Simulation summary

[HSE03] Ti3SnO8 in R-3 (remark: doubtful: it includes the strain energy of another functional's geometry): energy of mixing from SnO2 and TiO2 in the Pa-3 structure = 4.612 meV/atom
[LDA] TiSnO4 in P2_1/c (remark: doubtful: it includes the strain energy of another functional's geometry): energy of mixing from SnO2 and TiO2 in the Pa-3 structure = 5.572 meV/atom
[HSE03] TiSn3O8 in R-3 (remark: doubtful: it includes the strain energy of another functional's geometry): energy of mixing from SnO2 and TiO2 in the Pa-3 structure = 5.235 meV/atom